DFT results

1. (11-20) 4H-SiC with a nitrided SiO2 dielectric, Si atom (bonded to 1 H at 1.80 Å and 4 C at 1.89 to 1.93 Å; bonded to the added H; 5.3 Å into the 4H-SiC from the interface) at interstitial H (charge -1; 6.8 Å into the 4H-SiC from the interface) in a stack: PBEsol ΔSCF on HSE06 geometries (remark: atoms' shifts narrowly missed their lab check; one small model of the interface; the frozen core made Si's shifts 12% too large in test molecules) core-level Si 2p binding-energy shift (relative to the mean line inside the 4H-SiC without the defect) -0.62 eV, initial-state part of the Si 2p shift (relative to the mean line inside the 4H-SiC without the defect) -0.58 eV, final-state (screening) part of the Si 2p shift (relative to the mean line inside the 4H-SiC without the defect) -0.04 eV
2. SiO2/Si(001) under 1.5% biaxial compressive strain, Si atom (bonded to 4 O at 1.53 to 1.68 Å; 1.5 Å from the defect's centre; 4.0 Å into the amorphous SiO2 from the interface) at an O dangling bond (backed by one Si) (charge -1; 5.4 Å into the amorphous SiO2 from the interface) in a stack: PBEsol ΔSCF on HSE06 geometries (remark: atoms' shifts narrowly missed their lab check; one small model of the interface; the frozen core made Si's shifts 12% too large in test molecules; includes this model's interface dipole) core-level Si 2p binding-energy shift (relative to the mean line inside the Si without the defect) 0.89 eV, initial-state part of the Si 2p shift (relative to the mean line inside the Si without the defect) -1.43 eV, final-state (screening) part of the Si 2p shift (relative to the mean line inside the Si without the defect) 2.32 eV
3. SiO2-capped Si0.75Ge0.25(001) pseudomorphically strained to silicon, Si atom (bonded to 1 H at 1.66 Å, 3 Si at 2.32 to 2.33 Å and 1 Ge at 2.57 Å; bonded to the added H; 8.0 Å into the Si0.75Ge0.25 from the other interface) at interstitial H (charge -1; 8.9 Å into the Si0.75Ge0.25 from the interface) in a stack: PBEsol ΔSCF on HSE06 geometries (remark: atoms' shifts narrowly missed their lab check; one small model of the interface; the alloy is an ordered stand-in; the frozen core made Si's shifts 12% too large in test molecules) core-level Si 2p binding-energy shift (relative to the mean line inside the Si0.75Ge0.25 without the defect) -0.43 eV, initial-state part of the Si 2p shift (relative to the mean line inside the Si0.75Ge0.25 without the defect) -0.47 eV, final-state (screening) part of the Si 2p shift (relative to the mean line inside the Si0.75Ge0.25 without the defect) 0.04 eV
4. orthorhombic Hf0.5Zr0.5O2(100)/amorphous SiO2 stack, Si atom (bonded to 4 O at 1.58 to 1.69 Å; 2.7 Å from the defect's centre; 1.0 Å into the amorphous SiO2 from the interface) at an O vacancy with added H (charge +1; 0.4 Å into the orthorhombic Hf0.5Zr0.5O2 from the interface) in a stack: PBEsol ΔSCF on HSE06 geometries (remark: atoms' shifts narrowly missed their lab check; one small model of the interface; the alloy is an ordered stand-in; includes a wider rearrangement of the stack; the frozen core made Si's shifts 12% too large in test molecules) core-level Si 2p binding-energy shift (relative to the same atom without the defect) 0.52 eV, initial-state part of the Si 2p shift (relative to the same atom without the defect) 0.45 eV, final-state (screening) part of the Si 2p shift (relative to the same atom without the defect) 0.07 eV